We ran r2SCAN on NaSrHO (#129) and found that its shear modulus is 38 GPa and its Young's modulus is 91 GPa.
When K3NaIr8Zn4Ge8 (P4mm) is calculated with r²SCAN+rVV10, the shear modulus is 35 GPa and the Young's modulus is 86 GPa.
We ran r²SCAN+U on La12Mo11O36 (P-1) and found that its shear modulus is 63 GPa and its Young's modulus is 166 GPa.
We ran r²SCAN+rVV10 on Ga<sub>7</sub>As<sub>3</sub>O<sub>18</sub> (#2) and found that its shear modulus is 76 GPa and its Young's modulus is 193 GPa.
We ran r2SCAN on Ti3Ir2O10 (Pmma) and found that its shear modulus is 107 GPa and its Young's modulus is 280 GPa.
When cubic MgZrF<sub>6</sub> is calculated with r2SCAN, the shear modulus is 39 GPa and the Young's modulus is 102 GPa.
We ran r2SCAN on Cs3BiV2O8 (P-3m1) and found that its shear modulus is 19 GPa and its Young's modulus is 50 GPa.
We ran r2SCAN on Bi<sub>2</sub>GeMoO<sub>8</sub> (#11) and found that its shear modulus is 21 GPa and its Young's modulus is 52 GPa.